Calculated properties

r2SCAN+D4 run on Cs2Rb2OAt2 (I4/mmm) finished: mean electron effective mass = 0.31 m_e
HSE06 run on Ba3SeTe2 (P-3m1) finished: mean electron effective mass = 0.38 m_e
GAM run on CdGa4P4S (Cm, no. 8) finished: mean electron effective mass = 0.18 m_e
r²SCAN run on Pb6S5Te (C2/m) (remark: doubtful) finished: mean electron effective mass = 0.17 m_e
r2SCAN+D4 run on AgC4N3 (Ima2, no. 46), atomically thin sheet, 2-layer slab finished: mean electron effective mass = 1.68 m_e
r²SCAN run on PbGa2O4 (Fd-3m) finished: mean electron effective mass = 1.59 m_e
rMGGAC run on ordered Si0.5Ge0.5S2 (P21, no. 4) finished: mean electron effective mass = 1.00 m_e
r2SCAN+rVV10 run on MnS2O6F2 (P-3), sheet, 1 layer (remark: doubtful) finished: mean electron effective mass = 8.14 m_e